Computed values

| Compound | Symmetry | Case | Method | Remark | Result |
|---|---|---|---|---|---|
| Cd2Au3 | I4/mmm | on the lattice of Au3Ag2 | DFT (LDA) | - | D(E) averaged from about 0.2 eV below to about 0.2 eV above EF 0.293 states/eV per atom |
| C11b PdTi2 | - | - | PBEsol+SOC | - | D(E) averaged from about 0.2 eV below to about 0.2 eV above EF 0.644 states/eV per atom; average vF 4.011 10⁵ m/s |
| Ca2ScWS3O3 | P1 | - | r²SCAN+D3(BJ)-ATM | doubtful: a missing or small moment may come from starting with too little spin, or none | D(E) averaged from about 0.2 eV below to about 0.2 eV above EF 0.297 states/eV per atom |
| ZrTa2Ge6 | C222 | - | hybrid DFT (HSE06) | - | D(E) averaged from about 0.2 eV below to about 0.2 eV above EF 0.196 states/eV per atom |
| W3SSe5 | P3m1 | - | optB88-vdW | - | D(E) averaged from about 0.2 eV below to about 0.2 eV above EF 0.420 states/eV per atom |
| HgHf2Ti | P4/mmm | - | WC | doubtful | D(E) averaged from about 0.2 eV below to about 0.2 eV above EF 0.964 states/eV per atom |
| LaBa3 | P-6m2 | on the lattice of Ba3Sr | HISS | - | D(E) averaged from about 0.2 eV below to about 0.2 eV above EF 1.908 states/eV per atom |
| In2Au2Ba | I4/mmm | - | DFT (PBEsol) | - | D(E) averaged from about 0.2 eV below to about 0.2 eV above EF 0.595 states/eV per atom; shear modulus (VRH average) 19.77 GPa; aggregate Young's modulus Y (VRH) 53.89 GPa; elastic stiffness c11 87.19 GPa; elastic stiffness c12 46.49 GPa; elastic stiffness c13 59.20 GPa |
| CuSr2 | I4/mmm | on the lattice of Sr2Au | rMS-RPBEl | doubtful | D(E) averaged from about 0.2 eV below to about 0.2 eV above EF 0.989 states/eV per atom; average vF 3.940 10⁵ m/s |
| ordered Sn0.2Ge0.8 | R3m | at 6 GPa | DFT (PBEsol) | doubtful: the average over energy may be far from the value at the Fermi level itself, and can even change the other way | D(E) averaged from about 0.2 eV below to about 0.2 eV above EF 0.060 states/eV per atom |
| GaZnSr | Imm2 | - | HSE03+SOC | - | D(E) averaged from about 0.2 eV below to about 0.2 eV above EF 0.361 states/eV per atom |
| MgMnSi | P4/nmm | - | r²SCAN+D3(BJ) | not the ground state | D(E) averaged from about 0.2 eV below to about 0.2 eV above EF 0.503 states/eV per atom; DOS spin polarization near EF -26.66 %; maximum site-projected spin moment 2.545 Bohr magnetons |
| SnMo2S6 | P-3m1 | - | r²SCAN+rVV10 | - | D(E) averaged from about 0.2 eV below to about 0.2 eV above EF 0.268 states/eV per atom |
| Nb3N | P-6m2 | - | rMS-RPBEl | - | D(E) averaged from about 0.2 eV below to about 0.2 eV above EF 0.720 states/eV per atom; average vF 3.995 10⁵ m/s |
| Al2RuCa | P4/mmm | - | hybrid DFT (HSE06) | - | D(E) averaged from about 0.2 eV below to about 0.2 eV above EF 0.289 states/eV per atom; average vF 6.305 10⁵ m/s; shear modulus (VRH average) 70.10 GPa; aggregate Young's modulus Y (VRH) 167.8 GPa; elastic stiffness c11 205.8 GPa; elastic stiffness c12 55.21 GPa |
| In4PNSb2 | Amm2 | - | DFT (r2SCAN) | - | D(E) averaged from about 0.2 eV below to about 0.2 eV above EF 0.269 states/eV per atom |
| CuMoNbTi | F-43m | +1% biaxial strain in the (001) plane, other dimensions held | DFT (PBEsol) | - | D(E) averaged from about 0.2 eV below to about 0.2 eV above EF 1.004 states/eV per atom; average vF 3.360 10⁵ m/s; energy relative to the unstrained structure 3.580 meV atom⁻¹; direction-averaged in-plane stress σip (positive for tension) 3.747 GPa |
| W6Ti | R-3m | - | LDA+SOC | - | D(E) averaged from about 0.2 eV below to about 0.2 eV above EF 0.419 states/eV per atom |
| GaIr2Ti | I4/mmm | - | hybrid DFT (HSE06) | - | D(E) averaged from about 0.2 eV below to about 0.2 eV above EF 0.194 states/eV per atom; average vF 9.152 10⁵ m/s |
| ordered Sn0.3Si0.7 | I-4m2 | +3% uniaxial strain along [110], other dimensions held | vdW-DF-cx | doubtful: the average over energy may be far from the value at the Fermi level itself, and can even change the other way | D(E) averaged from about 0.2 eV below to about 0.2 eV above EF 0.134 states/eV per atom |
| AgCuSn2 | P4/mmm | - | r²SCAN+rVV10+SOC | doubtful | D(E) averaged from about 0.2 eV below to about 0.2 eV above EF 0.311 states/eV per atom; average vF 10.09 10⁵ m/s |
| AlNiRuMo | F-43m | on the lattice of TiRuNiAl | r²SCAN+rVV10 | - | D(E) averaged from about 0.2 eV below to about 0.2 eV above EF 0.934 states/eV per atom; average vF 2.307 10⁵ m/s; DOS spin polarization near EF -62.46 %; maximum site-projected spin moment 0.631 Bohr magnetons |
| RuMoV2 | Fm-3m | - | optB86b-vdW | - | D(E) averaged from about 0.2 eV below to about 0.2 eV above EF 0.528 states/eV per atom |
| Zn3Si | Pmm2 | on the lattice of Cu3Si | DFT (LDA) | - | D(E) averaged from about 0.2 eV below to about 0.2 eV above EF 0.309 states/eV per atom; average vF 11.09 10⁵ m/s |
| ordered Sn0.375Ge0.25Si0.375 | P3m1 | at 0.5 GPa | hybrid DFT (HSE06) | - | D(E) averaged from about 0.2 eV below to about 0.2 eV above EF 0.097 states/eV per atom |
| MoSi2 | Cmcm | - | DFT (r2SCAN) | - | D(E) averaged from about 0.2 eV below to about 0.2 eV above EF 0.348 states/eV per atom |
| HfIrCu | Cmcm | - | vdW-DF3-opt1 | - | D(E) averaged from about 0.2 eV below to about 0.2 eV above EF 0.555 states/eV per atom |
| Pd4AuSn | C2/m | +1.5% uniaxial strain along [001], other dimensions held | HSEsol | - | D(E) averaged from about 0.2 eV below to about 0.2 eV above EF 0.292 states/eV per atom; energy relative to the unstrained structure 2.263 meV atom⁻¹; uniaxial normal stress (compression negative) 3.107 GPa |
| Al4CuTi | Cmmm | - | DFT (PBEsol) | - | D(E) averaged from about 0.2 eV below to about 0.2 eV above EF 0.533 states/eV per atom; shear modulus (VRH average) 42.34 GPa; aggregate Young's modulus Y (VRH) 109.1 GPa; VRH Poisson's ratio 0.289; isotropic aggregate VP 6.464 km s⁻¹; aggregate shear-wave velocity VS 3.523 km s⁻¹ |
| Pt5Ta | Cmmm | - | DFT (r2SCAN) | - | D(E) averaged from about 0.2 eV below to about 0.2 eV above EF 0.692 states/eV per atom |
| PtZrGeSi | Pmn21 | - | WC | - | D(E) averaged from about 0.2 eV below to about 0.2 eV above EF 0.290 states/eV per atom |
| SiSbTe3 | P21/m | - | r²SCAN+rVV10 | doubtful | D(E) averaged from about 0.2 eV below to about 0.2 eV above EF 0.438 states/eV per atom |